Simulation summary

## a parallel bilayer of CdI2-type ZnCl2 on HfS2 in AbC BcA stacking, sites lettered from the bottom, anions in capitals, strained to a common lattice
HSE06-D3(BJ) on r2SCAN+rVV10 geometries results
remark: not checked against measurements; sensitive to the layer spacing, which this method didn't relax
energy difference ΔE from the AbC AbC configuration: 10.73 meV per unit cell